Relaxed structures from a DFT study of interstitial O near the interface of SiO2 on 4H-SiC(1-100)

They can include metastable forms and reference structures, such as a clean host or a free molecule. Learned potentials proposed many of the starting structures, and made any amorphous part.

A periodic cell (C80H4O70Si112), relaxed in r2SCAN:
266
Lattice="12.3112 0 0 0 10.0772 0 -0.1149 0.7693 25.09" pbc="T T T"
Si 4.511 5.268 0.146
C 4.575 7.183 0.109
Si 7.612 5.156 0.166
C 7.748 7.063 0.177
C 1.47 7.179 0.218
H 3.021 10.033 0.163
Si 10.74 5.136 0.338
Si 1.464 5.288 0.3
C 10.733 7.028 0.352
C 6.058 4.559 1.019
Si 6.129 7.76 0.998
Si 6.083 2.677 1.116
Si 3.015 2.777 1.115
C 9.142 4.533 1.113
Si 3.036 7.758 1.105
C 6.157 9.641 1.144
Si 9.175 2.688 1.214
Si 12.285 2.651 1.157
C 12.288 4.536 1.172
C 3.021 4.672 1.169
Si 9.208 7.751 1.171
Si 12.267 7.758 1.173
C 3.031 9.627 1.185
C 9.19 9.645 1.168
C 12.225 9.638 1.187
Si 1.49 0.194 2.036
Si 4.583 0.193 2.01
C 1.518 2.087 2.03
C 4.541 2.093 1.994
C 7.623 2.059 2.043
Si 7.66 0.173 2.075
Si 10.716 0.187 2.092
C 10.733 2.084 2.073
Si 6.083 5.196 2.834
C 6.09 7.097 2.768
Si 3.027 5.249 2.933
Si 9.162 5.202 2.901
Si 12.268 5.207 2.945
C 3.023 7.136 2.893
C 9.196 7.103 2.926
C 12.264 7.108 2.939
C 7.616 4.537 3.74
Si 7.598 7.727 3.679
Si 1.505 2.711 3.816
Si 4.562 2.702 3.79
Si 7.637 2.671 3.8
Si 10.732 2.713 3.838
C 1.497 4.602 3.839
C 4.567 4.595 3.791
C 10.712 4.607 3.82
Si 4.566 7.739 3.763
Si 10.727 7.746 3.836
Si 1.495 7.752 3.815
C 1.493 9.64 3.819
C 4.586 9.629 3.792
C 7.674 9.609 3.848
C 10.738 9.629 3.854
Si 3.044 0.182 4.697
Si 6.117 0.168 4.698
Si 9.22 0.185 4.75
Si 12.283 0.198 4.729
C 3.036 2.08 4.699
C 6.102 2.062 4.681
C 9.19 2.087 4.718
C 12.274 2.097 4.719
C 7.305 6.949 5.306
Si 7.571 5.129 5.513
Si 1.491 5.238 5.615
Si 4.551 5.221 5.576
Si 10.717 5.252 5.603
C 1.489 7.131 5.602
C 4.482 7.115 5.555
C 10.772 7.147 5.625
O 8.012 7.591 6.35
Si 6.024 7.721 6.422
Si -0.028 2.743 6.493
Si 3.038 2.705 6.475
Si 6.105 2.678 6.459
Si 9.2 2.734 6.496
C 6.076 4.546 6.462
C 3.03 4.593 6.497
C 12.256 4.627 6.504
C 9.164 4.652 6.47
Si 3.017 7.748 6.482
Si 0.005 7.768 6.521
C 3.046 9.636 6.481
C 6.134 9.617 6.464
C -0.009 9.66 6.515
C 9.321 9.748 6.559
Si 9.523 7.915 6.726
C 4.579 2.063 7.333
Si 10.817 0.287 7.443
C 1.497 2.098 7.371
C 7.66 2.085 7.354
C 10.768 2.164 7.42
Si 1.526 10.283 7.389
Si 4.595 10.252 7.352
Si 7.692 10.262 7.37
Si 6.126 5.222 8.221
C 6.151 7.109 8.214
Si -0.037 5.249 8.298
Si 3.059 5.23 8.284
Si 9.229 5.27 8.276
C -0.005 7.144 8.314
C 3.07 7.126 8.273
C 9.335 7.16 8.407
Si 1.502 2.716 9.144
Si 4.602 2.708 9.083
Si 7.676 2.724 9.122
C 7.67 4.619 9.095
Si 4.641 7.73 9.136
Si 7.702 7.758 9.145
C 4.615 9.617 9.124
C 7.702 9.643 9.144
Si 10.771 2.753 9.214
C 1.501 4.604 9.163
C 4.616 4.596 9.166
C 10.743 4.635 9.233
Si 1.544 7.761 9.176
C 1.524 9.648 9.173
C 10.801 9.677 9.212
Si 10.813 7.781 9.293
C 3.067 2.057 9.927
C 6.125 2.081 9.961
C 9.21 2.101 10.03
Si 3.085 10.237 10.021
Si 6.148 10.272 9.994
C 0.006 2.125 10.134
Si 0.011 10.301 10.119
Si 9.238 10.293 10.059
Si 7.663 5.252 10.849
Si 1.504 5.251 10.934
C 4.685 7.121 10.928
C 7.701 7.149 10.941
Si 4.665 5.227 10.981
Si 10.742 5.283 11.05
C 1.544 7.143 10.954
C 10.763 7.174 11.076
Si 3.057 2.711 11.624
Si 6.086 2.687 11.715
Si 9.226 2.704 11.805
C 3.055 4.598 11.755
C 9.138 4.582 11.787
Si 3.139 7.707 11.789
Si 6.193 7.812 11.832
C 3.098 9.579 11.809
C 6.159 9.686 11.764
C 9.239 9.711 11.85
C 6.223 4.56 11.859
Si 0.017 7.786 11.869
Si 9.195 7.834 11.896
C 0.01 9.649 11.912
Si 0.008 2.776 11.953
C -0.02 4.67 11.953
C 4.538 2.099 12.598
C 7.621 2.129 12.639
C 1.636 2.066 12.668
C 10.752 2.106 12.732
Si 1.596 10.242 12.709
Si 4.617 10.286 12.66
Si 7.665 10.341 12.682
Si 10.78 10.31 12.807
O 8.706 4.959 13.157
O 3.313 6.93 13.242
O 0.01 7.129 13.371
Si 7.162 4.461 13.529
Si 3.021 5.338 13.465
O 6.39 7.504 13.463
O 8.98 7.576 13.526
Si 0.121 5.522 13.644
H 10.674 2.496 13.757
O 7.318 2.848 13.891
O 2.154 2.531 13.969
Si 3.799 2.778 14.137
H 4.655 9.829 14.065
O 1.6 5.237 14.22
O 1.742 9.739 14.241
O 7.615 9.731 14.198
O 4.042 4.406 14.333
Si 7.656 8.1 14.345
O 10.827 9.833 14.375
O 11.4 5.106 14.811
O 6.658 5.133 14.874
O 4.235 2.075 15.499
O 2.8 7.752 15.739
Si 1.766 9.009 15.678
O 7.646 7.813 15.937
Si 11.189 9.411 15.902
O 0.242 8.528 15.973
Si 11.339 4.692 16.374
Si 6.114 5.169 16.392
O 11.02 3.105 16.45
O 5.079 6.418 16.46
O 9.956 8.668 16.604
O 11.507 0.619 16.81
Si 3.99 7.534 16.832
O 2.283 10.103 16.77
Si 4.209 2.839 16.928
O 5.491 3.795 16.976
O 2.956 3.852 17.08
O 0.455 4.935 17.14
O 10.128 5.464 17.095
O 4.628 9.032 17.106
Si 8.505 8.351 17.243
O 7.425 5.277 17.282
Si 11.692 2.041 17.47
O 0.932 2.425 17.715
Si 3.592 10.154 17.738
Si 1.537 3.926 17.83
O 4.178 1.577 17.95
Si 8.805 5.54 18.025
O 7.769 9.641 17.951
O 3.24 7.106 18.21
O 8.678 7.15 18.356
O 11.019 2.155 18.927
O 8.905 4.367 19.16
O 3.19 9.593 19.207
O 1.819 4.331 19.366
Si 8.015 10.206 19.487
Si 3.333 8.008 19.555
O 9.59 9.797 19.601
O 7.885 1.787 19.769
O 4.822 7.758 20.123
Si 8.559 3.243 20.313
O 11.695 8.155 20.314
Si 11.273 2.157 20.528
O 2.088 7.593 20.472
O 7.012 9.315 20.459
Si 10.674 9.37 20.719
Si 1.199 4.335 20.858
O 0.193 3.078 21.005
O 0.379 5.731 21.043
Si 6.11 8.063 21.048
O 11.539 10.712 21.029
O 9.897 2.777 21.107
Si 0.604 7.338 21.051
O 6.938 6.674 21.222
O 7.771 4.17 21.426
O 2.425 4.133 21.931
O 9.677 8.963 21.918
Si 7.798 5.639 22.144
O 9.243 6.411 22.332
O 5.475 8.336 22.505
O 0.593 7.898 22.555
Si 9.377 7.88 23.045
O 2.909 8.969 23.08
Si 2.722 4.494 23.478
Si 1.383 8.79 23.625
Si 4.447 8.922 23.579
O 4.074 5.403 23.731
O 7.304 5.46 23.692
O 0.754 10.307 23.675
O 4.949 10.484 23.721
O 7.636 0.889 23.849
O 10.484 0.862 23.878
O 1.437 5.41 23.892
O 7.998 8.23 23.877
H 10.691 5.482 24.02
O 10.652 8.117 24.026
Si 6.157 1.105 24.539
Si 11.97 1.037 24.558
Si 9.06 1.198 24.589
O 2.838 3.25 24.558
O 5.941 2.714 24.726
O -0.109 2.656 24.765
O 9.076 2.82 24.802

A periodic cell (C80H4O70Si112, charge -1, net moment 1 μB), relaxed in r2SCAN:
266
Lattice="12.3112 0 0 0 10.0772 0 -0.1149 0.7693 25.09" pbc="T T T"
C 4.624 7.18 0.146
Si 7.645 5.152 0.174
Si 4.551 5.266 0.172
C 7.785 7.057 0.174
C 1.514 7.177 0.221
H 3.06 10.034 0.175
Si 10.776 5.129 0.322
Si 1.502 5.286 0.308
C 10.777 7.024 0.304
C 6.099 4.56 1.043
Si 6.186 7.754 1.049
Si 6.117 2.676 1.135
Si 3.047 2.774 1.126
C 9.18 4.522 1.097
Si 9.26 7.747 1.13
Si 3.074 7.759 1.127
Si 0.003 2.643 1.158
Si 9.206 2.68 1.213
C 0.01 4.53 1.164
C 3.054 4.669 1.179
Si 12.302 7.75 1.162
C 3.064 9.627 1.196
C 6.186 9.638 1.158
C 9.218 9.641 1.16
C 12.254 9.63 1.184
Si 1.517 0.187 2.044
Si 4.613 0.192 2.033
C 1.545 2.083 2.031
C 4.571 2.094 2.005
Si 7.688 0.163 2.088
Si 10.742 0.173 2.092
C 7.657 2.058 2.053
C 10.762 2.07 2.068
C 6.186 7.099 2.841
C 9.286 7.092 2.841
Si -0.007 5.199 2.942
Si 6.137 5.206 2.875
Si 9.215 5.2 2.881
Si 3.066 5.255 2.947
C 0 7.097 2.921
C 3.067 7.14 2.903
Si 7.762 7.705 3.735
Si 1.529 2.71 3.822
Si 4.589 2.715 3.803
Si 7.672 2.68 3.814
Si 10.757 2.694 3.835
C 1.528 4.601 3.841
C 4.604 4.606 3.805
C 7.681 4.553 3.763
C 10.749 4.583 3.808
Si 1.525 7.746 3.824
Si 4.61 7.743 3.804
Si 10.771 7.718 3.814
C 1.511 9.635 3.82
C 4.609 9.637 3.815
C 7.693 9.597 3.848
C 10.752 9.609 3.849
Si -0.02 0.18 4.728
Si 3.051 0.192 4.711
Si 6.14 0.179 4.725
Si 9.216 0.165 4.737
C -0.016 2.08 4.715
C 3.058 2.09 4.704
C 6.13 2.082 4.685
C 9.218 2.062 4.718
C 8.03 6.982 5.432
O 6.679 7.413 5.466
Si 7.762 5.144 5.551
Si 1.51 5.242 5.621
Si 10.761 5.216 5.596
Si 4.577 5.267 5.587
C 1.458 7.132 5.609
C 4.373 7.128 5.567
C 10.776 7.105 5.598
C 6.154 4.643 6.44
Si 3.038 2.726 6.482
Si 6.128 2.726 6.457
Si 9.23 2.679 6.504
Si 12.28 2.71 6.494
C 9.259 4.544 6.495
C -0.03 4.595 6.504
C 3.049 4.606 6.503
Si 12.268 7.746 6.503
Si 2.968 7.78 6.515
Si 9.286 7.758 6.514
C 9.207 9.638 6.517
C 12.267 9.634 6.507
C 3.003 9.67 6.49
C 6.091 9.746 6.519
Si 5.684 7.933 6.661
C 4.577 2.123 7.339
C 1.491 2.096 7.375
C 7.67 2.096 7.361
C 10.763 2.078 7.415
Si 1.484 10.285 7.385
Si 4.547 10.289 7.384
Si 7.652 10.277 7.377
Si 10.746 10.266 7.412
Si 6.127 5.254 8.222
Si 3.042 5.241 8.288
Si 9.212 5.229 8.262
Si 12.259 5.235 8.288
C 3.014 7.128 8.297
C 6.128 7.129 8.281
C 9.213 7.126 8.283
C 12.258 7.128 8.3
Si 1.477 2.714 9.141
Si 4.585 2.735 9.086
Si 7.661 2.724 9.124
C 7.655 4.61 9.097
Si 4.586 7.774 9.13
Si 7.663 7.764 9.145
Si 10.748 2.72 9.197
C 1.48 4.6 9.165
C 4.606 4.62 9.169
C 10.726 4.612 9.221
Si 1.491 7.757 9.176
Si 10.723 7.756 9.202
C 1.485 9.647 9.175
C 7.668 9.649 9.156
C 10.746 9.644 9.195
C 4.573 9.657 9.159
C 3.042 2.071 9.927
C 6.105 2.093 9.965
C 9.191 2.09 10.033
Si 3.045 10.252 10.032
Si 6.113 10.286 10.007
C -0.023 2.109 10.128
Si -0.036 10.284 10.101
Si 9.204 10.284 10.057
Si 7.641 5.254 10.841
Si 1.475 5.252 10.928
C 4.643 7.138 10.942
C 7.671 7.152 10.942
Si 4.64 5.249 10.979
Si 10.712 5.269 11.026
C 1.5 7.143 10.958
C 10.704 7.162 11.015
Si 3.026 2.72 11.62
Si 6.06 2.695 11.714
Si 9.2 2.699 11.8
C 3.028 4.606 11.756
C 9.113 4.575 11.779
Si 3.098 7.714 11.792
Si -0.042 7.778 11.834
Si 6.158 7.817 11.831
C 3.056 9.585 11.819
C 6.129 9.692 11.778
Si -0.025 2.768 11.941
C 6.2 4.569 11.861
C -0.054 4.663 11.942
Si 9.162 7.829 11.884
C -0.033 9.641 11.904
C 9.209 9.707 11.853
C 4.508 2.107 12.598
C 7.593 2.131 12.641
C 1.602 2.066 12.663
C 10.722 2.102 12.732
Si 1.554 10.239 12.704
Si 4.581 10.292 12.661
Si 7.636 10.341 12.685
Si 10.747 10.306 12.802
O 8.693 4.957 13.154
O 3.265 6.942 13.253
O 12.226 7.118 13.34
Si 7.147 4.465 13.519
Si 2.982 5.349 13.46
O 6.369 7.506 13.468
O 8.964 7.573 13.522
Si 0.074 5.517 13.623
H 10.65 2.495 13.756
O 7.3 2.854 13.895
O 2.116 2.535 13.967
Si 3.761 2.788 14.129
H 4.618 9.846 14.071
O 1.554 5.255 14.21
O 1.7 9.746 14.245
O 7.6 9.731 14.206
O 3.997 4.417 14.34
Si 7.641 8.1 14.339
O 10.809 9.842 14.381
O 11.373 5.094 14.812
O 6.649 5.137 14.87
O 4.196 2.085 15.495
O 2.785 7.757 15.745
Si 1.748 9.012 15.675
O 7.637 7.81 15.935
Si 11.175 9.412 15.9
O 0.227 8.524 15.98
Si 11.324 4.686 16.372
Si 6.104 5.172 16.383
O 11.01 3.098 16.459
O 5.075 6.426 16.453
O 9.948 8.663 16.608
O 11.495 0.612 16.824
Si 3.987 7.543 16.824
O 2.269 10.104 16.771
Si 4.19 2.85 16.92
O 5.478 3.798 16.965
O 2.947 3.872 17.092
O 0.437 4.933 17.147
O 10.114 5.457 17.096
O 4.622 9.043 17.092
Si 8.495 8.346 17.239
O 7.409 5.273 17.286
Si 11.691 2.038 17.474
O 0.934 2.423 17.703
Si 3.585 10.161 17.729
Si 1.526 3.929 17.835
O 4.164 1.587 17.943
Si 8.791 5.535 18.024
O 7.767 9.637 17.956
O 3.258 7.112 18.212
O 8.667 7.145 18.355
O 11.038 2.167 18.939
O 8.898 4.361 19.159
O 3.197 9.599 19.202
O 1.806 4.323 19.375
Si 8.028 10.198 19.49
Si 3.348 8.016 19.556
O 9.608 9.798 19.588
O 7.896 1.78 19.773
O 4.834 7.774 20.132
Si 8.562 3.239 20.318
O 11.713 8.157 20.323
Si 11.285 2.162 20.541
O 2.102 7.591 20.462
O 7.031 9.308 20.467
Si 10.685 9.369 20.716
Si 1.213 4.336 20.879
O 0.203 3.081 21.031
O 11.546 10.713 21.031
O 9.904 2.78 21.11
O 0.396 5.735 21.057
Si 0.625 7.342 21.061
Si 6.125 8.058 21.061
O 6.942 6.661 21.217
O 7.771 4.161 21.427
O 2.451 4.139 21.938
O 9.673 8.958 21.897
Si 7.806 5.633 22.147
O 9.254 6.401 22.308
O 5.505 8.324 22.521
O 0.64 7.907 22.556
Si 9.397 7.869 23.028
O 2.957 8.96 23.098
Si 2.759 4.499 23.49
Si 1.428 8.79 23.638
Si 4.491 8.915 23.613
O 4.112 5.407 23.745
O 7.323 5.458 23.695
O 0.79 10.304 23.676
O 4.988 10.479 23.729
O 7.663 0.885 23.852
O 10.514 0.854 23.875
O 1.474 5.417 23.894
O 8.023 8.219 23.863
H 10.73 5.463 24.006
O 10.697 8.094 23.972
Si 12.001 1.03 24.561
Si 6.189 1.101 24.558
Si 9.09 1.194 24.591
O 2.871 3.252 24.562
O 5.973 2.711 24.741
O -0.079 2.65 24.761
O 9.104 2.816 24.796

A periodic cell (C80H4O70Si112, charge -1, net moment 1 μB), relaxed in r2SCAN:
266
Lattice="12.3112 0 0 0 10.0772 0 -0.1149 0.7693 25.09" pbc="T T T"
C 4.607 7.224 0.136
Si 7.628 5.193 0.175
Si 4.535 5.312 0.158
C 7.762 7.094 0.181
C 1.504 7.216 0.215
H 3.044 10.053 0.168
Si 10.764 5.172 0.332
Si 1.492 5.328 0.294
C 10.755 7.061 0.352
C 6.073 4.608 1.027
Si 6.167 7.812 1.033
Si 0.008 2.682 1.112
Si 6.089 2.72 1.091
Si 3.036 2.809 1.118
C 0.009 4.569 1.147
C 9.162 4.57 1.101
Si 3.063 7.793 1.122
C 6.169 9.691 1.108
C 9.201 9.665 1.091
C 12.254 9.675 1.136
Si 9.193 2.722 1.18
C 3.043 4.706 1.169
Si 9.22 7.789 1.165
Si 12.292 7.801 1.159
C 3.053 9.657 1.193
Si 1.5 0.219 2.028
Si 4.609 0.229 2.009
Si 7.692 0.227 2.035
Si 10.717 0.223 2.032
C 1.535 2.114 2.016
C 4.559 2.128 1.99
C 7.62 2.127 1.999
C 10.771 2.122 2.001
Si 6.1 5.263 2.849
C 6.142 7.15 2.828
Si -0.006 5.247 2.921
Si 3.051 5.276 2.939
Si 9.186 5.253 2.889
C -0.008 7.134 2.915
C 9.211 7.142 2.92
C 3.059 7.165 2.912
Si 7.634 2.792 3.747
Si 1.511 2.723 3.807
Si 4.581 2.727 3.789
Si 10.765 2.789 3.753
C 1.518 4.616 3.83
C 4.589 4.621 3.793
C 7.626 4.66 3.762
C 10.756 4.657 3.778
Si 1.513 7.778 3.815
Si 4.613 7.782 3.775
Si 7.666 7.762 3.795
Si 10.756 7.759 3.815
C 7.624 9.622 3.77
C 10.795 9.616 3.758
C 1.502 9.664 3.819
C 4.603 9.669 3.802
Si 9.211 0.401 4.213
C 9.199 2.273 4.534
Si 3.051 0.203 4.689
Si 6.153 0.2 4.697
Si 12.256 0.197 4.709
C 3.048 2.099 4.693
C 6.132 2.103 4.671
C 12.266 2.103 4.692
Si 1.505 5.233 5.609
Si 4.597 5.234 5.576
Si 7.67 5.224 5.571
Si 10.734 5.224 5.582
C 1.51 7.13 5.604
C 4.606 7.132 5.568
C 7.679 7.121 5.584
C 10.744 7.121 5.6
O 9.299 0.376 5.843
Si 9.215 2.61 6.414
Si 3.046 2.709 6.468
Si 6.141 2.693 6.452
Si 12.264 2.696 6.48
C 3.056 4.601 6.492
C 6.129 4.588 6.462
C 9.208 4.561 6.474
C 12.266 4.593 6.495
Si 3.061 7.746 6.477
Si 6.146 7.747 6.468
Si 9.212 7.683 6.527
Si 12.272 7.747 6.497
C 3.049 9.636 6.48
C 6.149 9.633 6.493
C 12.262 9.633 6.511
C 9.217 9.504 6.886
C 4.593 2.076 7.328
C 7.669 2.042 7.365
C 1.498 2.079 7.359
C 10.754 2.056 7.419
Si 1.502 10.261 7.377
Si 4.596 10.258 7.358
Si 7.624 10.224 7.514
Si 10.8 10.23 7.547
Si 6.129 5.213 8.233
Si 3.056 5.218 8.28
Si 9.211 5.191 8.264
Si 12.259 5.216 8.281
C 3.063 7.114 8.273
C 6.15 7.108 8.253
C 9.212 7.083 8.316
C 12.271 7.111 8.297
Si 1.488 2.688 9.132
Si 4.598 2.693 9.085
Si 7.669 2.686 9.126
C 7.655 4.573 9.111
Si 4.625 7.723 9.148
C 4.596 9.607 9.14
Si 10.752 2.697 9.195
C 1.491 4.58 9.155
C 4.611 4.584 9.172
C 10.733 4.586 9.226
Si 1.513 7.735 9.159
Si 7.673 7.722 9.191
Si 10.736 7.724 9.224
C 1.504 9.622 9.172
C 7.647 9.603 9.268
C 10.795 9.609 9.303
C 3.055 2.037 9.925
C 6.108 2.054 9.98
C 9.198 2.058 10.045
Si 3.061 10.215 10.022
C -0.007 2.085 10.131
Si 6.106 10.246 10.06
Si 0.002 10.257 10.148
Si 9.218 10.25 10.107
Si 1.485 5.223 10.923
Si 7.649 5.211 10.859
C 1.518 7.115 10.944
C 4.664 7.101 10.943
Si 4.649 5.206 10.986
Si 10.72 5.236 11.034
C 7.678 7.106 10.978
C 10.714 7.126 11.036
Si 3.037 2.685 11.623
Si 6.067 2.66 11.73
Si 9.209 2.665 11.814
C 9.123 4.539 11.792
C 3.035 4.575 11.756
Si -0.024 7.749 11.839
Si 3.109 7.685 11.786
C 3.072 9.556 11.817
C 6.119 9.657 11.826
Si -0.011 2.741 11.942
C 6.206 4.532 11.876
C -0.04 4.634 11.943
Si 6.168 7.781 11.864
Si 9.175 7.793 11.914
C -0.005 9.61 11.941
C 9.219 9.674 11.899
C 4.514 2.075 12.611
C 1.615 2.038 12.669
C 7.601 2.098 12.659
C 10.738 2.074 12.739
Si 1.575 10.211 12.723
Si 4.577 10.261 12.696
Si 7.641 10.309 12.72
Si 10.766 10.278 12.831
O 8.699 4.927 13.165
O 3.278 6.913 13.246
O -0.054 7.089 13.344
Si 7.154 4.435 13.537
Si 2.992 5.32 13.461
O 6.375 7.47 13.498
Si 0.089 5.487 13.626
O 8.97 7.539 13.551
H 10.67 2.473 13.761
O 7.306 2.825 13.91
O 2.124 2.515 13.971
Si 3.768 2.765 14.139
H 4.583 9.821 14.108
O 1.568 5.225 14.215
O 7.599 9.698 14.239
O 4.011 4.393 14.341
O 1.736 9.725 14.261
Si 7.647 8.066 14.369
O 10.825 9.828 14.411
O 11.38 5.068 14.808
O 6.662 5.109 14.89
O 4.2 2.068 15.508
Si 1.764 8.991 15.692
O 2.799 7.734 15.757
Si 11.189 9.394 15.929
O 7.645 7.781 15.964
O 0.241 8.507 15.992
Si 11.326 4.663 16.37
Si 6.111 5.153 16.403
O 11.019 3.073 16.456
O 5.079 6.404 16.47
O 9.957 8.643 16.625
Si 3.993 7.522 16.845
O 2.278 10.085 16.787
O 11.506 0.589 16.859
Si 4.193 2.832 16.934
O 5.483 3.777 16.979
O 2.952 3.856 17.101
O 0.438 4.917 17.142
O 10.111 5.433 17.089
O 4.629 9.023 17.113
O 7.41 5.26 17.312
Si 8.505 8.33 17.262
Si 11.697 2.026 17.488
O 0.94 2.411 17.716
Si 3.591 10.143 17.747
Si 1.527 3.919 17.841
O 4.17 1.569 17.957
Si 8.801 5.519 18.037
O 7.772 9.624 17.967
O 3.252 7.097 18.227
O 8.685 7.128 18.374
O 11.036 2.178 18.947
O 8.913 4.349 19.17
O 3.195 9.586 19.218
O 1.799 4.329 19.377
Si 8.026 10.198 19.501
Si 3.342 8.002 19.573
O 9.607 9.798 19.596
O 7.895 1.78 19.785
O 4.832 7.762 20.137
Si 8.567 3.236 20.335
O 11.704 8.153 20.323
Si 11.288 2.161 20.549
O 2.093 7.583 20.478
O 7.024 9.31 20.472
Si 10.685 9.372 20.723
Si 1.206 4.342 20.882
O 0.205 3.082 21.037
O 11.559 10.71 21.021
O 9.906 2.769 21.125
O 0.379 5.735 21.06
Si 0.611 7.341 21.071
Si 6.12 8.059 21.067
O 6.944 6.666 21.219
O 7.787 4.175 21.44
O 2.449 4.159 21.934
O 9.676 8.98 21.912
Si 7.811 5.65 22.158
O 9.249 6.435 22.33
O 5.493 8.329 22.522
O 0.611 7.916 22.564
Si 9.376 7.905 23.052
O 2.942 8.968 23.071
Si 2.754 4.533 23.484
Si 1.415 8.817 23.624
Si 4.474 8.946 23.595
O 0.787 10.334 23.628
O 4.102 5.448 23.733
O 7.315 5.482 23.699
O 4.966 10.514 23.677
O 7.64 0.944 23.799
O 10.516 0.923 23.829
O 1.471 5.454 23.882
O 7.991 8.252 23.866
H 10.709 5.521 24.012
O 10.652 8.155 24.022
Si 6.163 1.147 24.51
Si 12.006 1.073 24.519
Si 9.077 1.232 24.539
O 2.868 3.288 24.556
O -0.05 2.692 24.714
O 5.926 2.757 24.696
O 9.083 2.857 24.762
